A neutral As-site vacancy (V_As) in Sc6SiAs2Se3 (C2/m) (36-atom cell, from the pure elements) was studied in DFT (PBEsol), where its formation energy equals 3.39 eV. Within r2SCAN meta-GGA, a neutral Te-site vacancy (V_Te) (site 2 of 2) in La8SbP3Te4 (R-3m) (32-atom cell, from the pure elements) is found to have a formation energy of 4.54 eV. Within r2SCAN meta-GGA, a neutral Si-site vacancy (V_Si) (site 1 of 7) in SiGe (P1) (28-atom cell, Ge-rich) (remark: doubtful: a label or description may not fit the structure that was computed) is found to have a formation energy of 3.16 eV. Within r2SCAN meta-GGA, a neutral Si-on-Au antisite (8-fold site) in BaAu3Si (C2/m) (30-atom cell, from the pure elements) is found to have a formation energy of 1.27 eV. Within PET-OMat-S (machine-learned potential), a neutral P-site vacancy (V_P) (next to 3 Al and 1 Ga) in GaAl2N2P (P1) (24-atom cell, from the pure elements) is found to have a formation energy of 1.75 eV. Within DFT (PBEsol), a neutral C-site vacancy (V_C) (next to 6 Hf) in Hf3MoC2Si2 (P3m1) (32-atom cell, from the pure elements) is found to have a formation energy of 3.12 eV. A neutral native La interstitial (La_i) in La3Pd (Cmcm) (24-atom cell, Pd-rich) was studied in r²SCAN+SOC, where its formation energy equals 1.95 eV. Within DFT (PBEsol), a neutral Pt-site vacancy (V_Pt) in Ti3Pt2Ga (P4/mmm) (24-atom cell, from the pure elements) is found to have a formation energy of 3.37 eV. A neutral Al-site vacancy (V_Al) (site 3 of 5) in Ca2AgAl7 (P4mm) (40-atom cell, from the pure elements) was studied in MACE-MPA-0 (machine-learned potential), where its formation energy equals 0.76 eV. A neutral Zn-on-Ge antisite defect (Zn_Ge) in Cu9Zn2Ge (P4/mmm) (48-atom cell, from the pure elements) was studied in MACE-MPA-0 (machine-learned potential), where its formation energy equals -0.29 eV. Neutral interstitial Li (Li_i) in NbW3Se5Te3 (P3m1) (36-atom cell, from the pure elements) was studied in rVV10 (remark: doubtful: the cell isn't fully relaxed), where its formation energy equals -0.64 eV. A neutral Ga-site vacancy (V_Ga) (14-fold site) in YGa3Al2 (P-3m1) (36-atom cell, from the pure elements) was studied in PET-MAD-S 1.6 (machine-learned potential), where its formation energy equals 0.12 eV. Within PET-OMat-S (machine-learned potential), a neutral B-site vacancy (V_B) (site 2 of 2) in Al2BP3 (Cm) (72-atom cell, from the pure elements) is found to have a formation energy of 2.37 eV. Within DFT (PBEsol), a neutral Pt-site vacancy (V_Pt) (next to 6 Hf, 2 Pt and 4 Si) in HfPtSi (P21/m) (36-atom cell, from the pure elements) is found to have a formation energy of 3.08 eV. A neutral Pd-site vacancy (V_Pd) in CaPdNi3B (P6/mmm) (36-atom cell, from the pure elements) was studied in DFT (PBEsol), where its formation energy equals 1.66 eV. A neutral N-site vacancy (V_N) (site 8 of 8) in InGa4Al3N8 (P3m1) (48-atom cell, from the pure elements) was studied in HSE06 hybrid DFT (remark: doubtful: it includes the strain energy of another functional's geometry), where its formation energy equals 5.35 eV.